| Compound | Symmetry | Case | Functional | Remark | Result |
|---|---|---|---|---|---|
| a-Al2O3/a-InGaZnO4 stack | - | Al atom (bonded to 4 O at 1.77 to 1.85 Å and 1 Cl at 2.36 Å; bonded to the added Cl; 0.3 Å into the amorphous InGaZnO4 from the interface) at an O vacancy with added 2 Cl (charge 0; 0.4 Å into the amorphous InGaZnO4 from the interface) in a stack | PBEsol ΔSCF on HSE06 geometries | atoms' shifts narrowly missed their lab check; one small model of the interface; includes a wider rearrangement of the stack; the frozen core made Al's shifts 12% off in test molecules; the band offset between the layers probably has the wrong sign | Al 2p CLS vs. mean BE inside defect-free a-Al2O3 -0.39 eV; Al 2p initial-state shift with respect to the average binding energy in the interior of the amorphous Al2O3 without the defect -0.12 eV; ΔBE(Al 2p), final-state component, w.r.t. avg. BE inside defect-free a-Al2O3 -0.27 eV |
| gold | No. 225 | vacancy-trapped fluorine | RPBE on rescaled r2SCAN geometries | not checked against measurements; it has a very soft mode at the vacancy, so its vibrations are rough | log10 of the vacancy concentration per host atom required to trap 50% of the F at 100 °C -17.6; log10 of the vacancy concentration per host atom required to trap 50% of the F at 400 °C -10.4; log10 of the vacancy concentration per host atom required to trap 50% of the F at 800 °C -7.1 |
| the reaction Ru(acac)2(CO)2* → Ru(acac)(CO)2* + acac* on Ru(0001) precovered with 7.5 O per nm² | - | 1.59 nm² cell, acac: acetylacetonate | harmonic transition-state theory on RPBE//rev-vdW-DF2 | only an estimate, as no saddle converged; may be too fast, as any rise to the separated fragments isn't counted; the reactant is unbound in this method, so this means little | log10 of the rate constant of the forward reaction in s⁻¹ at 200 °C 6.0; log10 of the rate constant of the forward reaction in s⁻¹ at 300 °C 7.4; log10 of the rate constant of the forward reaction in s⁻¹ at 400 °C 8.4 |
| SiH2Cl2* scission to SiH2Cl* + Cl* on Si-terminated NbSi2 (10-12) precovered by 9.1 Cl nm⁻² | - | lateral cell area: 1.53 nm² | optB88-vdW//rev-vdW-DF2 | the same calculation in rev-vdW-DF2 missed its lab check on clean surfaces' barriers; the surface itself rearranges; the layer rearranges into a higher form than its reference, and a lower one may exist; an adsorbed state may be short-lived; the layer has a lower arrangement that the search missed; counts from the reactant's rearranged layer; the top may be too high, as its layer is in a higher form than the reactant's; the search may have missed a lower arrangement of the layer; may include a further rebuilding of the surface; only an estimate, as no saddle converged | ETS − E(separately adsorbed products) 1.89 eV |
| step MoOF4* + Al* → MoOF3* + AlF* on Mo(110) with a preadsorbed Al coverage of 14.3 nm⁻² | - | lateral cell area: 1.12 nm² | harmonic transition-state theory on r2SCAN+rVV10//rev-vdW-DF2 | the same calculation in rev-vdW-DF2 missed its lab check on clean surfaces' barriers; an adsorbed state may be short-lived; it may split as it lands; the saddle has no imaginary mode on a rigid slab; may be too fast, as any rise to the separated fragments isn't counted | 200 °C forward rate constant per site at unit coverages, log10(k/s⁻¹) 1.9; 300 °C forward rate constant per site at unit coverages, log10(k/s⁻¹) 3.9; 400 °C forward rate constant per site at unit coverages, log10(k/s⁻¹) 5.2 |
| ZrSiO4 | I41/amd | interstitial H next to interstitial H, charge -1, spin 1/2, about C1 symmetry, nucleus: Zr with 8 O at 2.19 to 2.33 Å and 1 H at 2.31 Å, with the most spin | DD-PBE0 on HSE06 geometries | not checked against measurements; this charge is never the stable one | ⁹¹Zr nuclear quadrupole coupling constant (NQCC) -49.0 MHz |
| aqueous Ga(NH2)2(NH3)-NHGa(NH2)2(NH3) + HF reaction (Ga–N cleavage, GaN cluster model) | - | 1 M etchant, 3 more waters treated explicitly, bond from the metal to the incoming group forms first | PBE0-D3(BJ)/SMD//B3LYP-D4 | this method missed its lab check; the change with temperature is unreliable; the metal has fewer neighbors than in many solids, so may react far more easily than its film; the metal may hold too few waters; ωB97M-V's barriers on metals are below measured ones; forms with a further bridge, which can be much lower, were left out | log10 of the pseudo-first-order Eyring rate constant per bond in s⁻¹ at 80 °C and 1 mol/L etchant 2.5 |
| gaseous InH3(NHMe2) | - | name: (dimethylamine)trihydridoindium | binary-encounter-Bethe (BEB) theory on G0W0 levels//ωB97X-D3(BJ) | not checked against measurements | electron collisional ionisation rate coefficient in a Maxwellian plasma with kT_e = 2 eV 4.6e-16 m³/s; electron collisional ionisation rate coefficient in a Maxwellian plasma with kT_e = 3 eV 3.5e-15 m³/s; electron collisional ionisation rate coefficient in a Maxwellian plasma with kT_e = 5 eV 2.1e-14 m³/s; electron collisional ionisation rate coefficient in a Maxwellian plasma with kT_e = 10 eV 1e-13 m³/s |